{"formula": "hydrolytic cleavage of the tungsten–oxygen bond of the WO3 model compound WO2(OH)-OWO2OH by H3O⁺ in aqueous acid", "case": "hydrolysis reaction, 2 additional explicit waters, etchant concentration 1 mol/L", "xc": "ωB97M-V/C-PCM//B3LYP-D4", "remark": "this method missed its lab check; includes the metal's uptake of water; the metal may hold too few waters; forms with a further bridge, which can be much lower, were left out", "ΔG(separated reactants → reactant complex) at 25 °C [kJ mol⁻¹]": -34.0, "ΔG of the product complex vs. separated reactants (25 °C) [kJ mol⁻¹]": 10.1}
{"formula": "the aqueous cleavage of the Si-N bond of SiF3-NHSiH3 (a cluster model of silicon nitride) by F⁻", "case": "6 further explicit waters, etchant at 1 mol/L, associative path", "xc": "PBE0-D3(BJ)/SMD//B3LYP-D4", "remark": "this method missed its lab check", "ΔG(separated reactants → reactant complex) at 25 °C [kJ mol⁻¹]": 12.7, "first transition-state free energy referenced to the reactants at infinite separation (silicon–fluorine bond formation, 25 °C) [kJ mol⁻¹]": 23.6, "Gibbs free energy of the first intermediate (adduct) relative to the separated reactants at 25 °C [kJ mol⁻¹]": -30.6, "Gibbs free energy change ΔG on going from the separated reactants to the second TS (Si–O bond formation) at 25 °C [kJ mol⁻¹]": 4.0, "second-intermediate free energy referenced to the free reactants (adduct, 25 °C) [kJ mol⁻¹]": -3.5, "relative Gibbs energy of the third transition state (hydrogen transfer, 25 °C, separated reactants = 0) [kJ mol⁻¹]": 0.4}
{"formula": "Zr-O bond breaking by OH⁻(aq) in ZrO2 modeled as a Zr(OH)3-OZr(OH)3 cluster", "case": "hydrolysis reaction, 2 additional explicit waters, etchant concentration 1 mol/L", "xc": "LC-ωPBE-D3(BJ)/SMD//B3LYP-D4", "remark": "this method missed its lab check; includes the metal's uptake of water; the metal may hold too few waters; forms with a further bridge, which can be much lower, were left out", "ΔG(separated reactants → reactant complex) at 25 °C [kJ mol⁻¹]": -90.8, "activation free energy ΔG‡ for breaking the Zr-O bond at 25 °C (referenced to infinitely separated reactants) [kJ mol⁻¹]": -43.4, "ΔG of the product complex vs. separated reactants (25 °C) [kJ mol⁻¹]": -56.6}
{"formula": "the aqueous cleavage of the Al-As bond of AlCl2(H2O)-AsH2 (a cluster model of AlAs) by H3PO4", "case": "3 further explicit waters, etchant at 1 mol/L, a path on which the metal first binds the new group", "xc": "PBE0-D3(BJ)/SMD//B3LYP-D4", "remark": "this method missed its lab check; includes the metal's uptake of water; the metal may hold too few waters", "ΔG(separated reactants → reactant complex) at 25 °C [kJ mol⁻¹]": -13.7, "Gibbs free energy of the first transition state (H transfer) relative to the separated reactants at 25 °C [kJ mol⁻¹]": 11.5, "G_rel(INT1), separated-reactant reference, intact bond and no new group other than water on the metal, 25 °C [kJ mol⁻¹]": -60.8, "Gibbs free energy change ΔG on going from the separated reactants to the second TS (Al–O bond formation) at 25 °C [kJ mol⁻¹]": -11.1, "second-intermediate free energy referenced to the free reactants (bond not yet broken, entering group other than water bonded to the metal, 25 °C) [kJ mol⁻¹]": -78.8, "free energy of the third transition state (Al-As bond breaking) with respect to the isolated reactants at 25 °C [kJ mol⁻¹]": -73.6}